First-principles data

| formula | symmetry | functional | result | experimental value |
|---|---|---|---|---|
| monoclinic C16H14Cl2CuN4S2 | P21/c | HSE06 | maximum absolute local magnetic moment on Cu (atomic-sphere integration) 0.64 μB | - |
| orthorhombic K2HgCl4·H2O | Pbam | r2SCAN | electron effective mass m_n* (density of states) 0.67 m_0; effective density of states for electrons at T = 300 K 1.4e+19 per cm³; energy separation to the next conduction band 0.42 eV; hole mass 5.4 m_0; hole DOS mass m_dh 6.7 m_0; VB effective density of states at 300 K 4.3e+20 per cm³ | - |
| orthorhombic CrN5SrU2 | Immm | r2SCAN | computed bandgap energy 0.19 eV | - |
| monoclinic La4PtS2Se | P2/m | r²SCAN+rVV10 | second-order elastic constant C46 13.0 GPa | - |
| BaRuV2O8 | C2/m | r2SCAN | bulk-to-shear modulus ratio 1.86; v_l 4.75 km/s; sound velocity v_T (shear mode) 2.66 km/s; Debye sound velocity v_D 2.96 km/s; T_Debye 354 K; amorphous limit of the lattice thermal conductivity 0.91 W/m-K | - |
| rhombohedral NiSc2Zn16 | R3m | r2SCAN | spectral width of the indefinite-permittivity range 0.00 eV; avg. Im ε_inter for λ from 800 to 2500 nm 49 | - |
| ferroelectric LN | - | r2SCAN | elastic shear modulus 67.1 GPa; modulus of elasticity 169 GPa; ν 0.26; mass per unit volume 4.64 g cm⁻³; B 116 GPa; A_U 0.20 | shear modulus = 66.2 GPa (trigonal, single crystal, 293 K, Hill average of single-crystal constants, adiabatic, resonance), Young's modulus = 170 GPa, Poisson's ratio = 0.258 (trigonal, single crystal, 293 K, Hill average of single-crystal constants, adiabatic, resonance), density = 4.65 g/cm³ (trigonal), bulk modulus = 112 GPa |
| hexagonal As3Mo3Rb2 | P-6m2 | r²SCAN+rVV10 | formation energy from the elements -0.41 eV atom⁻¹ | - |
| orthorhombic Au2CuSc | Pmmn | r2SCAN | atomic volume 16.7 Å³/atom | - |
| monoclinic Cl6CsMgMn | C2 | HSE06 | maximum absolute local magnetic moment on Mn (atomic-sphere integration) 3.75 μB | - |
| AuGaSn | P4/nmm | r2SCAN | electronic density of states N(E_F) with SO coupling 0.36 per eV per atom | - |
| Mn2FeAlC | P4/mmm | r2SCAN | mean Bader charge on manganese atoms 0.43 e; mean Bader charge on iron atoms 0.17 e; mean Bader charge on aluminum atoms 0.57 e; mean Bader charge on carbon atoms -1.61 e | - |
| orthorhombic CoO8Rh2Te | Cmmm | r²SCAN+U | mean Bader charge on cobalt atoms 1.62 e; mean Bader charge on rhodium atoms 1.65 e; mean Bader charge on tellurium atoms 3.38 e; mean Bader charge on oxygen atoms -1.04 e | - |
| cubic K2SnBr6 | Fm-3m | r²SCAN+rVV10 | CBM effective mass 0.33 m_0 | - |
| orthorhombic NdPd2Si | Pnma | r2SCAN | absorption cross section per particle volume (C_abs/V) for a small sphere immersed in water, 400 to 700 nm 17 μm²/μm³; absorption cross section per particle volume (C_abs/V) for a small sphere immersed in water, 700 to 1350 nm 4.6 μm²/μm³ | - |
| rhombohedral La3S8Tl4Y | R-3m | r²SCAN+rVV10 | Y 4d PDOS per atom integrated over occupied states 1.7; S 3p PDOS per atom integrated over occupied states 4.7; S 3p-band center vs. VBM (occupied states) -2.18 eV | - |